Computed values

| crystal | symmetry | case | functional | remark | result |
|---|---|---|---|---|---|
| C₈H₈OS₂ | #2 | +1.5% biaxial strain in the (001) plane | r2SCAN+D3(BJ) | - | energy relative to the unstrained cell 0.250 meV/atom; mean in-plane stress, positive in tension 0.278 GPa |
| GeSc₂S₂Te₂ | #44 | +1.5% uniaxial strain along [010], other dimensions held | DFT-PBEsol | - | energy relative to the unstrained cell 2.412 meV/atom; uniaxial stress, positive in tension 2.081 GPa |
| BiNiRhSrSb | #129 | +6.75% shear strain between [100] and [001] | DFT-PBEsol | doubtful | energy relative to the unstrained cell 9.323 meV/atom |
| MgPb₃Se₄ | #166 | -1.5% uniaxial strain along [1-100] | DFT-PBEsol | - | energy relative to the unstrained cell 1.104 meV/atom; uniaxial stress, positive in tension -0.869 GPa |
| NaCa2Ga4 | Immm | -0.75% biaxial strain in the (100) plane | MACE-MPA-0 (machine-learned potential) | doubtful: it relaxed to a cell whose proportions differ from the given one's by over 8% | energy relative to the unstrained cell 0.503 meV/atom; mean in-plane stress, positive in tension -0.451 GPa |
| LaH₂Br | #166 | +0.75% shear strain between [11-20] and [0001] | PET-OMat-S+D3(BJ) (machine-learned potential) | - | energy relative to the unstrained cell 0.039 meV/atom; shear stress 0.086 GPa |
| Mn₂CaO₅ | #59 | +3% uniaxial strain along [001], other dimensions held | SevenNet-0 (machine-learned potential) | - | energy relative to the unstrained cell 3.533 meV/atom; uniaxial stress, positive in tension 3.148 GPa |
| RhNiAgIn3 | Amm2 | +2% biaxial strain in the (001) plane | DFT-PBEsol | doubtful | energy relative to the unstrained cell 7.480 meV/atom |
| BaMgCu | P4/nmm | +2% biaxial strain in the (001) plane, other dimensions held | PET-OMAD-S (machine-learned potential) | - | energy relative to the unstrained cell 4.373 meV/atom; mean in-plane stress, positive in tension 1.164 GPa |
| ordered Ba₀.₅Sr₀.₅Al₂S₄ | #21 | +2% biaxial strain in the (100) plane | DFT-PBEsol | - | energy relative to the unstrained cell 4.376 meV/atom; mean in-plane stress, positive in tension 1.378 GPa |
| CdPb₆S₇ | #139 | +1% biaxial strain in the (001) plane, other dimensions held | DFT (r2SCAN) | - | energy relative to the unstrained cell 2.009 meV/atom; mean in-plane stress, positive in tension 1.312 GPa |
| IrBaO₂ | #63 | +2% biaxial strain in the (010) plane, other dimensions held | hybrid DFT (HSE06) | doubtful | energy relative to the unstrained cell 8.535 meV/atom |